DFT results

r2SCAN predicts that titanium disilicide (TiSi2) in Fddd, orthorhombic (C54 structure, axes b < a < c, in hydrostatic tension) (remark: past the first instability in r2SCAN) has a separation of the titanium–silicon neighbours most extended by the load under a mean linear strain of 9% of 3.196 angstrom.